Compound, Space group, Functional, Mean Bader charge (Au) [e], Mean Bader charge (Sn) [e], Mean Bader charge (Bi) [e]
Au8Sn2Bi, C2/m, DFT-r2SCAN, -0.30, 0.87, 0.69